compound & space group & theory & magnetic moment per atom [μ_B/atom] \\
\hline
Sr3VO6 & Cmc21, no. 36 & r²SCAN & 0.00 \\